## wurtzite gallium nitride (P6_3mc), substitutional rhenium impurity at the gallium site, charge +3, spin 1/2, about Cs symmetry, nucleus: Ga with 4 N at 1.91 to 2.05 Å, 3.28 Å from the atom with the most spin, mean of 4 alike
DD-PBE0 on HSE06 geometries results
quadrupole coupling eQVzz/h of ⁶⁹Ga: 39.4 MHz
net spin on the atom (in its Voronoi cell): 0.012 electrons

## β-gallium oxide (C2/m), pair made of a substitutional lithium impurity at the gallium site and a substitutional hafnium impurity at the gallium site, charge 0, spin 1/2, on the Ga site with 6 O at a mean 2.00 Å and the Ga site with 6 O at a mean 2.00 Å, about C1 symmetry, nucleus: Ga with 6 O at 1.93 to 2.06 Å, 2.06 Å from the atom with the most spin
DD-PBE0 on HSE06 geometries results
quadrupole coupling eQVzz/h of ⁶⁹Ga: 19.9 MHz
net spin on the atom (in its Voronoi cell): -0.006 electrons